DFT results

ZrMnAu2 (C2/m) | r2SCAN meta-GGA | density: 12.61 g cm⁻³ | formation energy ΔE_cp relative to the most competing phases: 70 meV atom⁻¹ | energy of cohesion: 4.41 eV atom⁻¹ | Fermi-level density of states: 0.39 per eV per atom
NaFeGa4O8 (Pm) | r2SCAN+U | spin-spiral stabilization energy relative to the most stable collinear configuration: 3.7 meV per magnetic atom | spin-spiral wavelength λ: 8 angstrom | canting angle from collinear alignment of the spin spiral's closest spins that rotate relative to each other: 46 degrees | turn angle per unit length of the magnetic spiral: 443 ° per nm